Simulation summary

zinc-blende GaSb (F-43m), Al on Ga's site, neutral by HSE06 (partly with r²SCAN force constants) + T-matrix (remark: not checked against measurements) → resonant frequency of phonon–defect scattering 2.7 THz